Ni2AsTe [P-6m2] by DFT-r2SCAN => bulk modulus 123 GPa
GaSm [Cmcm] by DFT-r2SCAN => colour CIELAB (L*) 71, colour CIELAB (a*) 1, colour CIELAB (b*) 1, colour CIELAB (C*) 2
PuCa6O8 [Fm-3m] by DFT-r2SCAN => sizes of spin moments (with spin-orbit coupling, Pu) 3.40 μB, net spin moment (with spin-orbit coupling) 3.86 μB per formula unit
HgCa2F6 [Immm] by DFT-r2SCAN => r2SCAN gap without the coupling 3.68 eV
Sr2AuZn3 [Fmmm] by DFT-r2SCAN => bulk modulus 44 GPa
Tl2SHBr [P21/m] by r²SCAN+rVV10 => mean electron effective mass 0.32 m_e
Zn4Au3AgCa2 [P-4m2] by DFT-r2SCAN => mean Bader charge (Ca) 1.46 e, mean Bader charge (Ag) -0.29 e, mean Bader charge (Au) -1.14 e, mean Bader charge (Zn) 0.20 e
Zn3PtLa3 [Imm2] by DFT-r2SCAN => colour CIELAB (L*) 81, colour CIELAB (a*) -1, colour CIELAB (b*) 10, colour CIELAB (C*) 10